Computed values

PBE+D3(BJ) predicts that 1T-HfS2 (space group P-3m1, trigonal) has a mh* (harmonic average over directions) of 0.655 m0.
PBE predicts that CaCdZnS3 (space group P3m1, trigonal) (-1% equibiaxial strain in (0001)) has a cell length a of 4.103 Å, a c lattice constant of 10.43 Å, a D_calc of 3.430 g/cm³, an average nearest-neighbor distance of 2.480 Å, a shortest bond length from Cd to its first coordination sphere of 2.542 Å and a distance from Cd to its farthest first-shell neighbor of 2.548 Å.
EAM (force field) predicts that TaWNi6 (space group P-6m2) (remark: without LO-TO splitting) has a highest-frequency Γ mode without LO–TO splitting of 297 cm-1.
LDA gives vacancy-ordered double perovskite Rb2SnBr6 a V/N of 31 A^3/atom.